[r2SCAN+rVV10] perovskite-type CaTiO3 in which tin replaces 6 of the titanium atoms in 8 formula units, one quasirandom arrangement, vanishing stress tensor, sp. gr. P21 (remark: not checked against measurements): Δr_max(O) from the ideal site = 0.66 Å
[r2SCAN+rVV10] rutile TiO2 with 1 Ti replaced by Lu and 1 by Ta in a supercell of 8 formula units, most stable ordering identified (Cm), optimized at zero stress (remark: not checked against measurements): Δr_max(O) from the ideal site = 0.20 Å
[r2SCAN+rVV10] perovskite-type SrTiO3 in which zirconium replaces 1 of the titanium atoms in 4 formula units, film orientation: (001), biaxial strain: +2%, SG: P1 (remark: not checked against measurements; for one orientation of the dopants): Δr_max(O) from the ideal site = 0.29 Å
[r2SCAN+rVV10] Ruddlesden-Popper Sr3Ti2O7 with 2 Al for Ti and 1 O vacancy in 2 formula units, lowest arrangement found, stress-free, space group Cmmm (remark: not checked against measurements): Δr_max(O) from the ideal site = 0.12 Å
[r2SCAN+rVV10] perovskite-type SrTiO3 in which hafnium replaces 1 of the titanium atoms in 4 formula units, film orientation: (110), biaxial strain: 0%, SG: P1 (remark: not checked against measurements; for one orientation of the dopants): Δr_max(O) from the ideal site = 0.35 Å
[r2SCAN+rVV10] zinc- and tungsten-doped TiO2 anatase (1 Zn and 1 W in place of titanium in 8 formula units), minimum-energy configuration among those examined, no residual stress, sp. gr. P-42m (remark: not checked against measurements): Δr_max(O) from the ideal site = 0.10 Å
[r2SCAN+rVV10] (110)-oriented SrTiO3/CaTiO3 perovskite superlattice, fully relaxed P42mc cell, repeat of 1 + 1 cation layers (remark: not checked against measurements): Δr_max(O) from the ideal site = 0.37 Å
[r2SCAN+rVV10] Sc-doped SrHfO3 perovskite with 1 Sc on Hf sites and 1 interstitial hydrogen per 8 f.u., minimum-energy configuration among those examined, symmetry P1, at zero applied stress (remark: not checked against measurements): Δr_max(O) from the ideal site = 0.53 Å, average length of the bonds to hydrogen = 0.983 Å, minimum bond length around H = 0.983 Å, effective coordination number of H = 1